At the HSEsol level, a (110)-oriented surface of zinc-blende AlAs (18.1 Å film) shows an electron affinity of 4.2 eV. In the lab, AlAs (zincblende, F-43m) shows an electron affinity of 3.5 eV (298 K). According to WC, Be3LaYAs4 [P-6m2] (remark: doubtful: the cell and its end members may not have kept one structure) has an enthalpy of mixing ΔH_mix from the P-6m2 end members Be3La2As4 and Be3Y2As4 of 20.79 meV/atom. At the DFT (PBE) level, BaSrCuO3 [C2/m] (remark: without LO-TO splitting) shows a highest Γ-point phonon frequency of 483 1/cm. According to revPBE, a (100)-oriented surface of tetragonal HfO2 (9.0 Å film) has a calculated E_g^dir of 3.267 eV. In experiments on bulk HfO2 (phase not stated), the smallest direct gap is 5.9 eV. At the DFT-LDA level, an ultrathin sheet of BiSc2SbSe2Te4 (remark: doubtful: it includes the strain energy of another functional's geometry) shows a formation energy of -0.7 eV atom⁻¹. According to PBE+D3(BJ), a substitutional lead impurity at the indium site (Pb_In) (site 4 of 6) in In6Ga2Se5S3 [P3m1] (5.56% Pb) (remark: doubtful) has a cell spin magnetic moment of 0.288 Bohr magnetons and a largest on-site spin moment of 0.041 Bohr magnetons. At the DFT (PBE) level, a (010)-oriented surface of CrTiZrN3 [Imm2] (6.6 Å film) shows an E_surf of 1.1 J/m^2. At the PET-MAD-S 1.6 (machine-learned potential) level, Ag substituting for Au in PdAu [R-3m] (under +0.8% of biaxial strain in the (0001) plane ({111} on the underlying cubic axes), 1 in 16) shows a ΔE_sub of -0.1 eV. According to DFT (PBEsol), a substitutional gallium impurity at the zinc site (Ga_Zn) in ZnAl2O4 [I4_1/amd] (1 in 4) has a unit-cell parameter a of 5.759 Å, a unit-cell parameter c of 8.137 Å, a ⟨d⟩ from the doped site to its 4 NNs of 1.970 Å and a volume change per atom of 1.647 %. At the WC level, a (100)-oriented surface of CrTaO4 [Pmn2_1] (6.1 Å film) shows a valence band maximum below the vacuum level of 5.1 eV. According to HSE06 hybrid DFT, a (010)-oriented surface of Sn2SiGe3 [Cm] (4.3 Å film, hydrogen-capped) has a calculated electronic band gap of 2.4 eV. According to HSE06@PBE, a (110)-oriented surface of zinc-blende ZnTe (4.4 Å film) has a calculated E_g^dir of 3.155 eV. Measurements on bulk ZnTe (zincblende, F-43m) find a band gap of 2.3 eV.